hexagonal boron nitride, complex formed by a Mg dopant on a B site and a C dopant on a B site (Mg_B–C_B), at the measured lattice, charge -1, spin 1/2, about C1 symmetry, nucleus: B with 3 N at 1.44 to 1.46 Å, 2.48 Å from the atom with the most spin
functional: HSE06 hybrid DFT
remark: this charge is never the stable one; in a test radical the isotropic part was over 25% off the all-electron value
principal ¹¹B hyperfine coupling constant of smallest magnitude: 0.12 MHz
middle ¹¹B hyperfine tensor eigenvalue (ordered by magnitude): 1.75 MHz
¹¹B hyperfine tensor eigenvalue of largest magnitude: 9.35 MHz
core polarisation term of the ¹¹B isotropic HFCC: -4.71 MHz

a Ga vacancy with added 3 H near the interface of Si3N4 on the polar faces of Al0.25Ga0.75N, 3.2 Å into the Al0.25Ga0.75N from interface 1, the metal face, (0001), of Al0.25Ga0.75N against Si3N4
functional: HSE06 hybrid DFT
remark: one site in one model; a broken-symmetry spin state; not checked against measurements
binding energy of 3 H relative to free atoms (positive = bound), in charge state +1 before and after: 13.82 eV

shorted parallel-plate capacitor made of (0001)-oriented WZ Al0.86B0.14N and (111)-oriented, nitrogen-terminated TaN electrodes, 8 cation planes thick, ordered alloy with zigzag chains of the rarer cation, rock-salt TaN strained to fit the film, single domain
functional: HSE06 band edges on the r2SCAN+rVV10 line-up
remark: this method missed its lab check; an electrode reconstructed; an interface reacted
electron barrier Φe at the interface with negative bound polarization charge: 3.37 eV
Schottky barrier for electrons ΦBn (P toward the contact): 4.09 eV
p-type SBH (polarization away from the interface): 2.58 eV
hole injection barrier at the electrode to which the polarization points: 1.86 eV

AlTi2N [P6_3/mmc, #194], Sb dopant on a N site (Sb_N)
functional: r2SCAN meta-GGA
remark: not checked against measurements
E_sol(Sb) vs. bulk Sb and N2: 9.88 eV

hydroxylated (111) surface of bixbyite In2O3 with a bridging OH density of 3.4 nm⁻², band of the symmetric Hf-Cl stretch of Cl bonded to Hf (mixed with the antisymmetric In-O stretch of OH bonded to three In; one mode per cell) at the reacting site after the step O-H* + HfCl4 → O-HfCl3* + HCl, 1.8 nm² cell
functional: r2SCAN+rVV10
remark: such values missed their lab check in r2SCAN+rVV10; the product may have lower forms; less sure, as it couples to atoms that were held
vibrational frequency in the harmonic approximation: 332 cm⁻¹
vibrational wavenumber in the harmonic approximation with hydrogen exchanged for deuterium: 327 cm⁻¹

clean Si(001)-(2×1) surface, reaction PH2C(CH3)3(g) → PHC(CH3)3* + H* (dissociative adsorption) at neighbouring atoms of two dimers in one row (bare Si and bare Si), 2.36 nm² cell
functional: transition-state theory on rev-vdW-DF2//r2SCAN+rVV10
remark: r2SCAN+rVV10 missed its lab check on barriers; the path was followed in a higher electronic state
log10(k/s⁻¹) from the adsorbed state at 400 °C: 9.1
log10(k/s⁻¹) from the adsorbed state at 600 °C: 10.0
log10(k/s⁻¹) from the adsorbed state at 800 °C: 10.6
log10(k/s⁻¹) from the adsorbed state at 1000 °C: 11.0

H at an interstitial site in amorphous Sn-Zn oxide (Sn:Zn = 1:2 at. ratio)
functional: DD-PBE0
remark: a learned potential made the glass; the activation energy is too high, to judge by measurements on In-Ga-Zn oxides
standard deviation across samples of the long-range diffusion barrier starting from the lowest-energy site, charge +1: 0.12 eV

reactant complex of the gas-phase abstraction Cu(Me-amd) + CH3 → Cu(CH3NC(CH2)NCH3) + CH4, doublet; Me-amd: N,N'-dimethylacetamidinate
functional: PBE0-D3(BJ)//ωB97X-D3(BJ)
remark: not checked against measurements
enthalpy minus the summed enthalpies of the isolated reactants, all at 298 K: -126.7 kJ/mol